Computed values

When an interstitial Ir atom (Ir_i) in hexagonal MoC [P-6m2] is calculated with RPBE on r2SCAN geometries (remark: not checked against measurements; it pushes an atom of C off its site), the solution energy (against bulk Ir) is 9.24 eV. When an Ag-for-Mo substitution (Ag_Mo) in orthorhombic Mo2C [Pbcn] (chemical potentials bounded by the elemental phases or spontaneous vacancy formation, competing compounds not considered) is calculated with optB86b-vdW on r2SCAN geometries (remark: not checked against measurements), the solution energy (Mo-rich, Ag from bulk Ag) is 2.82 eV and the solution energy (C-rich, Ag from bulk Ag) is 2.54 eV. We ran RPBE on r2SCAN geometries on Na on Ta's site in TaN [P-62m] (the lowest of the inequivalent sites) (remark: not checked against measurements; may not be converged with the cell's size) and found that its solution energy (against bulk Na and bulk Ta) is 1.89 eV. We ran r2SCAN on one excess Fe atom in methyl-terminated silicate glass (SiCOH) having 2 methyl groups per 3 Si atoms (charge state q = 0, lowest-energy site per supercell, averaged over supercells) (remark: not checked against measurements; the glass is a bond-switching model) and found that its solution energy (against bulk Fe) is 3.38 eV and its solution energy (against a free Fe atom) is -1.25 eV. When Pt on Nb's site in NbN [P-6m2] is calculated with RPBE on r2SCAN geometries (remark: not checked against measurements), the solution energy (against bulk Pt and bulk Nb) is 4.32 eV. We ran RPBE on rescaled r2SCAN geometries on an interstitial O atom (O_i) in cubic NiSi2 [Fm-3m] (most favorable position, O surrounded by 2 Si and 1 Ni atoms, supplied by H2O decomposition with H2 evolution) (remark: not checked against measurements) and found that its solution energy (without zero-point energy) is 1.71 eV and its solution energy (with zero-point energy from r2SCAN) is 1.51 eV. We ran r2SCAN on interstitially incorporated Rh in amorphous ZrSiO4 (charge state q = 0, lowest-energy site per supercell, averaged over supercells) (remark: not checked against measurements; a learned potential made the glass) and found that its solution energy (against bulk Rh) is 2.46 eV and its solution energy (against a free Rh atom) is -2.94 eV. When borosilicate glass (4 B : 15 Si) with a single Rh interstitial (charge state q = 0, lowest-energy site per supercell, averaged over supercells) is calculated with HSE06 on r2SCAN geometries (remark: not checked against measurements; the glass is a bond-switching model), the solution energy (against a free Rh atom) is -0.91 eV. We ran RPBE on r2SCAN geometries on substitutional potassium on the titanium site in titanium carbide (TiC) [Fm-3m, no. 225] (element-rich limits at μ_i = μ_i(pure element) or where a vacancy formation energy reaches zero, other compounds neglected) (remark: not checked against measurements) and found that its solution energy (Ti-rich, K from bulk K) is 10.28 eV and its solution energy (C-rich, K from bulk K) is 9.78 eV. We ran optB86b-vdW on r2SCAN geometries on a Ru-for-Ta substitution (Ru_Ta) in hexagonal Ta5N6 [P6_3/mcm] (energetically preferred site among the inequivalent ones) (remark: not checked against measurements) and found that its solution energy (against bulk Ru and bulk Ta) is 2.84 eV. We ran r2SCAN on a Cd-for-Ti substitution (Cd_Ti) in orthorhombic TiSi [Pnma] (chemical potentials bounded by the elemental phases or spontaneous vacancy formation, competing compounds not considered) (remark: not checked against measurements) and found that its solution energy (Ti-rich, Cd from bulk Cd) is 3.99 eV and its solution energy (Si-rich, Cd from bulk Cd) is 2.38 eV. When interstitially incorporated Ta in amorphous Ti38B25N37 (largest-void insertion with ionic relaxation, mean of the per-site values) is calculated with r2SCAN (remark: not checked against measurements; a learned potential made the glass; the glass settled further at some sites), the solution energy (against bulk Ta) is -0.21 eV. We ran r2SCAN on interstitially incorporated Co in amorphous HfAl2O5 (charge state q = 0, lowest-energy site per supercell, averaged over supercells) (remark: not checked against measurements; a learned potential made the glass; the glass settled further in some cells) and found that its solution energy (against bulk Co) is 2.33 eV and its solution energy (against a free Co atom) is -2.29 eV. When B trapped at a vacancy of Si in ZrSi2 [Cmcm] (the lowest of the inequivalent Si sites, B next to 2 Si, including the vacancy's formation, B taken from B2H6 with release of H2, removed Si referred to the pure element) is calculated with PBEsol on rescaled r2SCAN geometries (remark: not checked against measurements), the solution energy (without zero-point energy) is 0.64 eV and the solution energy (with zero-point energy from r2SCAN) is 0.28 eV. When an interstitial I atom (I_i) in orthorhombic RhSi [Pnma] (minimum-energy position, for HI decomposing to dissolved I and free H2) is calculated with r2SCAN+rVV10 on rescaled r2SCAN geometries (remark: not checked against measurements; the lowest interstitial has a host atom off its site, which may take a high barrier to reach; the small cell strains the interstitial, raising its energy), the solution energy (without zero-point energy) is 5.88 eV and the solution energy (with zero-point energy from r2SCAN) is 5.90 eV. When an interstitial Si atom (Si_i) in tetragonal Nb4N3 [I4/mmm] is calculated with RPBE on r2SCAN geometries (remark: not checked against measurements), the solution energy (against bulk Si) is 2.94 eV.